Simulation summary

We ran r²SCAN on K2CuCoF6 (P4/mmm) and found that its average spin moment per Co atom including induced moments is 2 μ_B.
We ran r2SCAN + SOC on VCr₂Pt₈ (#71) and found that its orbital moment of Cr for c-axis magnetisation is 0.065 μ_B and its local orbital moment on Cr for spin quantisation along the a axis is 0.065 μ_B.
We ran r²SCAN on Ta₂CrRu (#123) and found that its shortest Ta–Cr bond length is 2.70 Å and its shortest Ta–Ru bond length is 2.70 Å.
We ran r2SCAN+rVV10 on Cs2LiAmCl6 (Fm-3m) and found that its calculated minimum direct band gap is 0.61 eV and its calculated Eg (with SOC) is 0.43 eV.